DFT results

[rev-vdW-DF2] SO₂ on clean Ru(0001), undissociated, 0.99 molecules/nm² (remark: the same calculation in r2SCAN+rVV10 missed its lab check): energy of adsorption, negative when adsorption is favorable = -2.21 eV
[r2SCAN] amorphous In-Ga-Zn oxide (In:Ga:Zn = 4:1:1), In atom (bonded to 5 O and 1 H; to 6 O without the defect; 2.20 Å from the defect) at an O vacancy holding one H (charge +1; as H on metal; the missing O was bonded to 2 In, 1 Ga and 1 Zn; nearest metals In at 2.1 Å, Ga at 2.1 Å, In at 2.2 Å, Zn at 2.4 Å and Zn at 3.4 Å) (remark: not checked against measurements; a learned potential made the glass; without the cell's charged background, about 0.2 eV higher per unit of positive charge; with the core hole its sign may differ): initial-state In 1s core-level binding energy shift relative to the In average in the defect-free film = 0.09 eV, initial-state chemical shift of the In 1s XPS binding energy from the same atom's defect-free value = 0.26 eV
[LC-ωPBE-D3(BJ)/SMD//B3LYP-D4] aqueous oxidation of the Si-H bond of Si(OSiH3)(SiH3)2-H (a cluster model of silicon's native oxide) by HO2⁻, multistep oxidation in 1 M etchant with 3 extra explicit solvent waters (remark: this method missed its lab check; no saddle was found, so a constrained structure stands in for it): Gibbs free energy of the first transition state (Si-O bond formation) relative to the separated reactants at 25 °C = 27.3 kJ/mol
[HSE06 on r2SCAN+rVV10 geometries] tetragonal (P42/nmc) HfO₂ co-doped with 6.25 at.% Al and 6.25 at.% Nb (cation basis), film constrained in plane to the (001) net of the polar phase, biaxially strained by 0%, own lowest-energy orientation, alloy modeled by one Hf₂₈Al₂Nb₂O₆₄ SQS (remark: not checked against measurements; the tetragonal cell is distorted, and is tetragonal only on average): calculated band gap Eg (counting any defect levels) = 4.75 eV
[DD-RSH-CAM] beta-silicon carbide, potassium interstitial defect (remark: a lower state may be missing; this method missed its lab check on levels): ZPL (h⁺ capture at q = 0) = 2.13 eV, relaxation energy E_rel (hole capture, initial charge 0) = 0.20 eV, average phonon energy ⟨ħω⟩ for hole trapping at a defect of charge 0 = 87 meV, S (Huang–Rhys, lower bound) for h⁺ capture at q = 0 = 2.3, ΔEb (classical, nonradiative hole capture, q = 0) = 4.73 eV, peak emission energy Eem for hole capture at charge 0 (if radiative) = 1.94 eV
[DD-PBE0 on HSE06 geometries] carbon [No. 227], nitrogen interstitial defect, charge 0, spin 1/2, about C2v symmetry, nucleus: C with 1 N at 1.27 Å and 2 C at 1.42 Å, with the most spin: carbon-13 contact hyperfine coupling = 82.2 MHz, dipolar part of the ¹³C hyperfine interaction, (A∥ − A_iso)/2 = 82.5 MHz, atomic spin population (Voronoi partitioning) = 0.670 electrons
[HSE06-D3(BJ)//r2SCAN+rVV10] amorphous SiO₂ film surface with an areal OH density of 4.1/nm², reaction [C2H3O2]* + Ru(EtCp)(dmpd) → dmpd* + [C2H3O2]Ru(EtCp) (Ru(EtCp)(dmpd) = (2,4-dimethylpentadienyl)(ethylcyclopentadienyl)ruthenium) at a full inhibitor layer of acetic acid (bound by AcOH + OH* → C2H3O2* + H2O; 3.4 per nm²), less one molecule per cell,, supercell area of 1.45 nm² (remark: not checked against measurements; one patch of a glass that a learned potential made; the slab has a lower form): reaction energy from the separated reactants to the separated products = 2.00 eV
[harmonic transition-state theory on r2SCAN+rVV10//rev-vdW-DF2] CH₂CCH* → CH₂CC* + H* on the Mo/N-terminated β-Mo₂N(001) surface (remark: the same calculation in rev-vdW-DF2 missed its lab check on barriers; the program warned about an electronic state): log10 k_fwd (s⁻¹) at 200 °C = 11.3, log10 k_fwd (s⁻¹) at 300 °C = 11.6, log10 k_fwd (s⁻¹) at 400 °C = 11.8, log10(k_rev/s⁻¹) at 300 °C, per site at unit coverages = 8.8
[r2SCAN+rVV10] amorphous phase of CaMgSi₂O₆, reaction Ca-O + H2O → Ca-OH + H-O of one molecule with one Ca-O bond, at one 2.45 Å bond picked for a low transition state and for a low product, with the attacked Ca bonded to 5 O, and the leaving O to 1 Si, 1 Mg and 1 Ca at angles of 98° and 137° to the bond (remark: this method missed its lab check on reaction energies; a learned potential made the glass; other bonds change too; the search is unsure in glasses with a metal): Gibbs free energy of reaction at 25 °C with each gas at 1 bar = -0.64 eV, Gibbs free energy of reaction at 400 °C with each gas at 1 bar = 0.01 eV, Gibbs free energy of reaction at 900 °C with each gas at 1 bar = 0.85 eV
[HSE06] bixbyite In2O3 [Ia-3], Tc on In's site, in its lowest form at each charge (remark: the supercell may bias an open shell's anisotropy; its two charges lie on unlike sites or axes; not checked against measurements): (+2/+1) charge transition level above the VBM at -1.5% hydrostatic volume change = 1.227 eV, (+2/+1) charge transition level above the VBM at +1.5% hydrostatic volume change = 1.267 eV, thermodynamic transition level +2/+1 above the valence band edge for -2% biaxial strain on (001), in the most stable defect orientation = 1.209 eV, thermodynamic transition level +2/+1 above the valence band edge for +2% biaxial strain on (001), in the most stable defect orientation = 1.270 eV, (+2/+1) charge transition level above the VBM at -1% strain under uniaxial stress along [110], most favorable defect orientation = 1.234 eV, (+2/+1) charge transition level above the VBM at +1% strain under uniaxial stress along [110], most favorable defect orientation = 1.245 eV
[ωB97M-V//PBE0-D3(BJ)] gas-phase reaction SnH3Et → SnH2 + C2H6 (remark: not checked against measurements): enthalpy change of the reaction at 298 K = 51.6 kJ/mol, reaction free energy at 298 K and 1 bar = 12 kJ/mol, reaction free energy at 500 K and 1 bar = -15 kJ/mol, reaction free energy at 700 K and 1 bar = -41 kJ/mol
[optB88-vdW on rev-vdW-DF2 geometries] α-Al₂O₃(0001) (hydroxylated, 15.3 μ-OH/nm²), ordered monolayer of the aminosilane C10H17NSi (O-H* + R-SiMe2(NMe2) → O-SiMe2R* + HNMe2, R = phenyl), 3.41 molecules per square nanometre, with 2 in the computational cell (remark: not checked against measurements; includes a rearrangement of the surface): SAM formation energy per molecule vs the unfunctionalized surface and gas-phase precursor (negative if exothermic) = 0.52 eV
[rev-vdW-DF2] cyclo[CH2CH2CH2CH2CH] adsorbed on Si-terminated hexagonal MoSi2(10-11): shortest interfacial C–Si bond, adsorbate C to surface Si = 1.93 Å, longest intra-adsorbate C-C bond length = 1.55 Å
[r2SCAN+rVV10] Cr substituting for Mo in free-standing monolayer 2H-MoSe₂ (remark: not checked against measurements): formation energy in the neutral charge state with bulk bcc Cr and bcc Mo as references = 1.00 eV
[rev-vdW-DF2] adsorbate-free Mo(110) surface, ordered monolayer of the thiol C12H23F3S (R-SH → RS* + ½ H2, R = 12,12,12-trifluorododecyl), 4.09 molecules per square nanometre, with 2 in the computational cell (remark: this kind of calculation missed its lab check; such changes were mostly too negative): WF shift vs. uncoated substrate = -0.62 eV
[LAK on r2SCAN geometries] amorphous 2:1:1 indium-gallium-zinc oxide, In atom (neighbours O at 2.09, 2.10, 2.16, 2.18 and 2.25 Å; nearest metal In at 3.09 Å; 2.19 Å from the defect) at an O vacancy (charge +2; the missing O was bonded to 2 In and 1 Ga; nearest metals In at 2.2 Å, Ga at 2.9 Å, Zn at 3.2 Å, In at 3.4 Å and Ga at 3.8 Å) (remark: such values missed their lab check, which had only other elements; a learned potential made the glass): ¹¹⁵In C_Q = 273 MHz, asymmetry ηQ of the quadrupole coupling tensor = 0.21
[PBEsol (partly with r2SCAN force constants) + T-matrix and Boltzmann transport] wurtzite aluminum nitride [No. 186], antimony-for-aluminum substitution, charge state +2, free-carrier scattering neglected, directionally averaged (remark: the same calculation in r2SCAN missed its lab check on dopants that give free carriers; the defect's scattering is probably a little low): phonon thermal conductivity at 300 K and a defect density of 1 × 10¹⁷ cm⁻³ = 311 W/m-K, κL at 300 K with 1 × 10¹⁸ defects/cm³ = 299 W/m-K, κL at 300 K with 1 × 10¹⁹ defects/cm³ = 238 W/m-K, lattice thermal conductivity κL (300 K, 1e20 defects/cm³) = 116 W/m-K, κL at 300 K with 1 × 10²¹ defects/cm³ = 33.9 W/m-K
[rev-vdW-DF2//r2SCAN+rVV10] amorphous TiO2 with 4.1 OH per nm², reaction O-H* + Ru(EtCp)(dmpd) → O-Ru(dmpd)* + EtCpH (Ru(EtCp)(dmpd) = (2,4-dimethylpentadienyl)(ethylcyclopentadienyl)ruthenium), 1.46 nm² cell (remark: r2SCAN+rVV10 missed its lab check on barriers; one patch of a glass that a learned potential made): activation barrier relative to the adsorbed state = 1.54 eV, ETS − E(separated reactants) = 0.27 eV
[rev-vdW-DF2 with HSE06 band edges] cubic STO, lead-for-strontium substitution, μi = μi(pure element) for every species (remark: not checked against measurements): midgap formation energy = 4.50 eV, lowest-formation-energy charge state at midgap = 0.00 e
[harmonic transition-state theory on rev-vdW-DF2] CHNH₂* → CHNH* + H* on Ni(111) (remark: this method missed its lab check on barriers): log10 k_fwd (s⁻¹) at 200 °C = 5.9, log10 k_fwd (s⁻¹) at 300 °C = 7.3, log10 k_fwd (s⁻¹) at 400 °C = 8.2, log10(k_rev/s⁻¹) at 300 °C, per site at unit coverages = 2.9
[scalar-relativistic r2SCAN] free pair of neutral ruthenium and mercury atoms, zero of energy at infinitely separated atoms, lowest electronic state obtained (remark: not checked against measurements): interaction energy ΔE_int at 0.9 Å = 446.4 eV, interaction energy ΔE_int at 1 Å = 277.4 eV, interaction energy ΔE_int at 1.1 Å = 177.5 eV, interaction energy ΔE_int at 1.2 Å = 116.0 eV, interaction energy ΔE_int at 1.3 Å = 76.40 eV, interaction energy ΔE_int at 1.4 Å = 50.61 eV
[r2SCAN-D4//ωB97X-D3(BJ)] the gas-phase ion-pair formation e⁻ + BCl(OH) → B(OH)⁺ + Cl⁻ + e⁻ (remark: not checked against measurements): minimum energy thermochemically required for the reaction at 0 K = 9.32 eV
[HSE06 on r2SCAN+rVV10 geometries] 8-formula-unit SrTiO₃ perovskite supercell with 7 Hf substituted for Ti, single SQS, zero stress, space group P1̄ (remark: not checked against measurements): calculated band gap Eg = 4.77 eV
[r2SCAN-D4/SMD//B3LYP-D4] the aqueous cleavage of the Si-C bond of Si(OH)3-CH2Cl (a cluster model of a low-k film, as made or after a plasma) by F⁻, 3 further explicit waters, etchant at 1 mol/L, associative path (remark: this method missed its lab check; the change with temperature is unreliable): common logarithm of the transition-state theory (TST) rate per bond per second in 1 molar etchant at 80 °C = -6.0